Computed values

Q: What does r2SCAN meta-GGA give for O substituting for N at an undissociated basal screw dislocation in aluminium nitride (P63mc, #186) (Burgers vector 1/3⟨11-20⟩, line along ⟨11-20⟩, core structure: shuffle set, in the middle of a six-membered ring, one defect per 12.4 Å of line)?
A: The dNN(O) at the dislocation core, q = +1 is 1.78 angstrom, the Loewdin partial charge of the oxygen atom at the dislocation core, for overall defect charge +1 is -0.81 e, the lowest-energy site to core center distance (q = +1) is 1.7 angstrom and the excess Voronoi cell volume in the defect-free core at its preferred segregation site (charge state +1) is 3.4 %.

Task: estimate the r2SCAN meta-GGA result for O on Sb's site at the Ga core of the 90° Shockley partial in GaSb (F-43m) (Burgers vector 1/6⟨112⟩, line along ⟨110⟩, glide plane (111), core structure: glide set, with the double-period reconstruction, one defect per 17.3 Å of line).
Answer: nearest-neighbour distance of O in the bulk, charge state -1 1.96 angstrom and Löwdin atomic charge on O in the bulk (q = -1) -0.68 e